crystal	space group	system	functional	remark	result
beta-Y(BH4)3	-	point defect Si_B	r2SCAN with HSE06 band edges	-	(+1/0) donor level above the valence band 4.71 eV; donor ionization energy (+1/0) 1.18 eV; acceptor ionization energy (0/−1) 5.08 eV; (0/−1) acceptor level below the conduction band 0.81 eV
CrB-type TaB	-	dilute point defect Zr_Ta	r2SCAN	with a chemical potential of -1.28 eV for the replaced atom	solution enthalpy referenced to the pure solute element -0.97 eV
Zr2N2Se	P6_3/mmc	point defect N_Se	HSE06	-	acceptor ionization energy (0/−1) 0.01 eV; (0/−1) acceptor level below the conduction band 1.14 eV
Ag3F4	P6_3/m	(10-11) facet, top layer AgF2, then Ag	r2SCAN	-	E_surf 0.35 J/m2
Ba3(BO3)P	P6_3/mmc	point defect V_B	HSE06	-	(−1/−3) transition level above the valence band 0.64 eV; (−1/−3) transition level below the conduction band 1.63 eV
Ca2V2O7	C2/m	point defect v_O, site 2c at 0 0 0.5	r2SCAN with HSE06 band edges	further charges may be stable	FWHM at 300 K of the luminescence from hole capture by a centre of charge +1 0.69 eV
columbite-type MgNb2O6	-	point defect Nb_Mg	HSE06	further charges may be stable	E_ZPL (hole capture, initial charge +2) 3.43 eV; structural relaxation energy after a defect of charge +2 captures a hole 0.84 eV; mean phonon energy Eph for capture of a hole by the +2 charge state 92 meV; Huang–Rhys factor S (lower bound, hole capture, q = +2) 9.1; classical barrier for nonradiative hole capture in charge state +2 2.00 eV; PL peak position for radiative hole capture by the +2 charge state 2.59 eV
BeGeN2	Pna2_1	point defect N_Ge, in equilibrium with the phases into which the crystal would decompose	r2SCAN with HSE06 band edges	-	E_form at the VBM (q = +1) 5.65 eV; E_form at the VBM (q = 0) 7.51 eV; E_form at the VBM (q = -1) 10.46 eV; E_form at the VBM (q = -2) 13.87 eV; E_form at the VBM (q = -3) 18.31 eV